Simulation summary

Task: estimate the r²SCAN+rVV10 result for Al5 Sb3 Se3 [Pmm2].
Answer: computed bandgap 1.07 eV